{"compound": "α-cristobalite SiO2(101) surface with a single-silanol density of 4.9 nm⁻²", "system": "reaction O-Hf(C5H5)2Cl* + H2O → O-Hf(C5H5)2(OH)* + HCl (co-reactant's ligand exchange; following O-H* + HfCp2Cl2 → O-Hf(C5H5)2Cl* + HCl; the grafted Hf is bonded to one O of the surface), cell cross-section 1.63 nm² parallel to the surface", "method": "HSE06-D3(BJ)//r2SCAN+rVV10", "remark": "not checked against measurements", "adsorption energy before reaction (negative if bound) [eV]": -0.71, "reaction energy (from the separated reactants to the separated products) [eV]": 0.62, "reaction energy (from the separated reactants to the adsorbed products, before desorption) [eV]": 0.43, "desorption energy of the gaseous product [eV]": 0.19}
{"compound": "layer of adsorbed C6H6 on silicon-terminated TiSi2 (111) with the C54 structure (Strukturbericht)", "system": "1.82 nm² of surface per periodic cell", "method": "RPBE//rev-vdW-DF2", "remark": "not checked against measurements; a forced packing, past saturation", "mean adsorption energy per adsorbate (negative if bound) (4.4 per nm²) [eV]": 2.48}
{"compound": "the gas-phase dissociative ionization e⁻ + Ir(C2H4)(CO) → Ir(C2H4)⁺ + CO + 2 e⁻", "method": "B2GP-PLYP-D3(BJ)//ωB97X-D3(BJ)", "remark": "not checked against measurements", "thermochemical threshold energy at 0 K [eV]": 10.12}
{"compound": "reduced-density amorphous InGaZnO4 (ρ = 5.24 g cm⁻³)", "system": "Ga atom (with a share of the trapped electrons; neighbours O at 1.86, 1.88 and 1.90 Å; nearest metal In at 2.64 Å; 2.19 Å from the defect) at an O vacancy holding one H (charge -1; as H on metal; the missing O was bonded to 2 Ga and 1 Zn; nearest metals Ga at 2.0 Å, Ga at 2.2 Å, In at 2.6 Å, Zn at 2.6 Å and Ga at 3.3 Å)", "method": "r2SCAN ΔSCF", "remark": "not checked against measurements; a learned potential made the glass; it may ionize in a larger cell; metals trap two of the electrons, and in HSE06 such forms are almost never as stable as charge +1; without the cell's charged background, about 0.2 eV higher per unit of positive charge", "core-level Ga 2p binding-energy shift (relative to its element's mean in the defect-free film) [eV]": -0.47}
{"compound": "chlorinated monoclinic HfO2(-111), with 9.2 Cl per nm²", "system": "reaction Hf(C2H5)* + Cl* + C2H6(g) → Hf(C2H5)2* + HCl(g) at a top Hf atom (originally bonded to 4 O and 3 Cl), 1.31 nm² cell", "method": "ωB97M-V//r2SCAN+rVV10", "remark": "not checked against measurements; includes the strain of a crowded layer; may include a rearrangement of the surface", "reaction energy of the ligand's uptake [eV]": 2.13}
{"compound": "amorphous In-Ga-Zn oxide (In:Ga:Zn = 5:1:6)", "system": "O atom (bonded to 2 In and 2 Zn; 3.45 Å from the defect) at interstitial H (charge +1; as a hydroxyl; nearest metals In at 2.5 Å, In at 2.7 Å, In at 2.7 Å, Zn at 2.8 Å and Zn at 3.0 Å)", "method": "LAK on r2SCAN geometries", "remark": "such values missed their lab check; a learned potential made the glass", "quadrupole coupling C_Q of ¹⁷O [MHz]": 1.86}
{"compound": "decomposition of adsorbed SiIN(CH3)2 to adsorbed SiN(CH3)2 and adsorbed I on silicon-terminated HfSi(210) (indexed with b < c < a)", "method": "harmonic transition-state theory on RPBE//rev-vdW-DF2", "remark": "no saddle was found on the path", "log10 of the forward rate constant in s⁻¹ (200 °C)": 11.5, "log10 of the forward rate constant in s⁻¹ (300 °C)": 11.8, "log10 of the forward rate constant in s⁻¹ (400 °C)": 12.1, "log10 of the backward rate constant in s⁻¹ (300 °C, per site at unit coverages)": 9.5}
{"compound": "the gas-phase dissociative ionization e⁻ + Sc(OMe)2 → Sc(OMe) + OCH3⁺ (rearranged) + 2 e⁻", "method": "CCSD(T)//ωB97X-D3(BJ)", "remark": "not checked against measurements; spin-contaminated", "thermochemical threshold energy at 0 K [eV]": 11.78}
{"compound": "O vacancy near the amorphous SiO2/amorphous InGaZnO4 interface (model 2)", "system": "1.2 Å from interface 1 in a-InGaZnO4, coordinated by 1 In and 2 Zn, EF at the a-InGaZnO4 VBM, chemical potential referenced to O2 molecules", "method": "r²SCAN", "remark": "one site in one model; the defect moves or rebonds away from this site; a nearby site is lower; not converged with the cell's size; a lower structure may be missing; not checked against measurements", "formation energy (charge +2) [eV]": 0.74}
{"compound": "amorphous In-Ga-O with In:Ga = 1:1", "system": "O atom (bonded to 2 In and 1 Ga at 1.84 to 2.20 Å), quenched structure 3, no defects", "method": "r2SCAN with semicore states", "remark": "such values missed their lab check; a learned potential made the glass", "quadrupole coupling C_Q of ¹⁷O [MHz]": 4.88}
{"compound": "SnCl4 adsorbed on the clean α-Al2O3(0001) surface", "system": "coverage 0.73 per nm², reacted: split into SnCl3 (on Al and O) and Cl (on Al), 1 Sn-Cl bond opened", "method": "r2SCAN+rVV10", "remark": "not checked against measurements; other products may be lower", "reactive adsorption energy from the gas (negative if exothermic) [eV]": -4.16}
{"compound": "decomposition of adsorbed SiH3Cl to adsorbed SiH2Cl and adsorbed H on silicon-terminated TiSi(210) (indexed with b < c < a)", "method": "harmonic transition-state theory on rev-vdW-DF2", "remark": "this method missed its lab check on barriers", "log10 of the forward rate constant in s⁻¹ (200 °C)": 12.5, "log10 of the forward rate constant in s⁻¹ (300 °C)": 12.7, "log10 of the forward rate constant in s⁻¹ (400 °C)": 12.8, "log10 of the backward rate constant in s⁻¹ (300 °C, per site at unit coverages)": 12.1, "log10 of the reaction probability per collision from the gas (300 °C)": 0.0}
{"compound": "tetragonal HfO2 in P42/nmc with La at 6.25% and Si at 3.12% of the cation sites and O vacancies at 1.56% of the O sites for charge neutrality", "system": "zero stress, one Hf29La2SiO63 special quasirandom structure (SQS)", "method": "HSE06", "remark": "not checked against measurements; the tetragonal cell is distorted, and is tetragonal only on average", "calculated band gap (counting any defect levels) [eV]": 6.1}
{"compound": "aqueous-phase oxidation by the HO2⁻ anion of the Ge–H bond in SiGe modeled as a GeH2(SiH3)–H cluster", "system": "one-step oxidation pathway at c_etchant = 1 M, model with 3 additional explicit H₂O", "method": "ωB97M-V/SMD//B3LYP-D4", "remark": "this method missed its lab check; probably too high, as this functional overestimates saddles with a long O-O bond", "electronic energy of the transition state relative to the separated reactants (Ge-O forms, H-O forms, Ge-H breaks and O-O breaks) [kJ/mol]": 98.1}
{"compound": "4H-SiC", "system": "O in an interstitial position, 4H polytype, charge +1, spin 1/2, about Cs symmetry, nucleus: Si with 1 O at 1.76 Å and 3 C at 1.83 to 1.86 Å, 2.55 Å from the atom with the most spin, mean of 2 alike", "method": "r2SCAN on HSE06 geometries", "net spin on the atom (in its Voronoi cell) [electrons]": 0.007}
{"compound": "the reaction Al(CH3CH(CH3)O)* → Al* + CH3CH(CH3)O* on Al-terminated Al3Ti(110)", "method": "harmonic transition-state theory on optB88-vdW//rev-vdW-DF2", "remark": "the same calculation in rev-vdW-DF2 missed its lab check on barriers", "log10 of the forward rate constant in s⁻¹ (200 °C)": 6.7, "log10 of the forward rate constant in s⁻¹ (300 °C)": 7.6, "log10 of the forward rate constant in s⁻¹ (400 °C)": 8.3, "log10 of the backward rate constant in s⁻¹ (300 °C, per site at unit coverages)": 7.4}
{"compound": "polar orthorhombic Hf0.5Zr0.5O2 (space group Pca2_1) with 12.5% of the cations replaced by Gd and 12.5% by Nb", "system": "zero stress, one Hf12Zr12Gd4Nb4O64 special quasirandom structure (SQS)", "method": "r²SCAN", "remark": "not checked against measurements", "mean optical permittivity": 4.99}
{"compound": "amorphous In-Zn oxide (In:Zn = 2:1)", "system": "Zn atom (neighbours O at 2.05, 2.11, 2.13, 2.13 and 2.15 Å; nearest metal In at 2.92 Å; 2.95 Å from the defect) at interstitial H (charge +1; as a hydroxyl; nearest metals Zn at 2.7 Å, In at 2.7 Å, In at 2.9 Å, Zn at 3.0 Å and In at 3.2 Å)", "method": "r²SCAN", "remark": "not checked against measurements; a learned potential made the glass; without the cell's charged background, about 0.2 eV higher per unit of positive charge; with the core hole its sign may differ", "initial-state Zn 1s binding-energy shift (relative to its element's mean in the defect-free film) [eV]": 0.01, "initial-state Zn 1s binding-energy shift (relative to the same atom without the defect) [eV]": -0.33}
{"compound": "polar orthorhombic ZrO2 (space group Pca2_1) with 3.12% of the cations replaced by Y and 3.12% by Ta", "system": "σ = 0, Zr30YTaO64 SQS (one configuration), homogeneous P reversal through Pbcm, O anions traversing the metal planes", "method": "r²SCAN", "remark": "the same calculation in r2SCAN+rVV10 missed its lab check; real films switch at far lower fields", "intrinsic coercive field from the path's steepest slope (forward) [MV/cm]": 14.8, "intrinsic coercive field from the path's steepest slope (backward) [MV/cm]": 15.0}
{"compound": "an extra In atom in hydrogenated amorphous silicon nitride (SiN:H) with 20% H", "system": "charge +1, mean over cells", "method": "HSE06 on r2SCAN geometries", "remark": "not checked against measurements; the glass is a bond-switching model; the guest binds to a flaw of the glass in some cells", "barrier to migrate 10 Å from its lowest site [eV]": 2.35}
{"compound": "CH2 on Rh(111)", "method": "rev-vdW-DF2", "shortest bond from adsorbate C to surface Rh [Å]": 2.02, "shortest bond from adsorbate H to surface Rh [Å]": 1.81, "longest C-H bond length within the adsorbate [Å]": 1.20}
{"compound": "V2IrB2", "space_group": "#58", "system": "DFT-r2SCAN optimised structure, c0 < a0 < b0", "method": "r2SCAN + spin-orbit coupling + Boltzmann transport with a constant mean free path", "remark": "not checked against measurements", "transverse orbital magnetoresistance Δρ/ρ (averaged over three axes, with field times mean free path at 100 T nm) [%]": 2.9, "transverse orbital magnetoresistance Δρ/ρ (averaged over three axes, with field times mean free path at 1000 T nm) [%]": 66, "longitudinal orbital magnetoresistance Δρ/ρ (averaged over three axes, with field times mean free path at 100 T nm) [%]": 0.67, "longitudinal orbital magnetoresistance Δρ/ρ (averaged over three axes, with field times mean free path at 1000 T nm) [%]": 13}
{"compound": "amorphous Ga-Zn-O with Ga:Zn = 2:1", "system": "Ga atom (bonded to 4 O; 3.38 Å from the defect) at an O vacancy holding two H (charge 0; as two H on metals; the missing O was bonded to 3 Ga; nearest metals Ga at 1.6 Å, Ga at 2.2 Å, Ga at 3.1 Å, Zn at 3.2 Å and Ga at 3.3 Å)", "method": "HSE06 on r2SCAN geometries", "remark": "such values missed their lab check; a learned potential made the glass", "quadrupole coupling C_Q of ⁷¹Ga [MHz]": -14.1}
{"compound": "gas-phase reaction MoF(OH)4 → Mo(OH)4 + F", "method": "a collision-limit estimate on PBE0-D3(BJ)", "remark": "not checked against measurements", "log10 of an upper bound on the high-pressure rate constant in s⁻¹ (200 °C)": -30.6, "log10 of an upper bound on the high-pressure rate constant in s⁻¹ (300 °C)": -22.1, "log10 of an upper bound on the high-pressure rate constant in s⁻¹ (400 °C)": -16.2}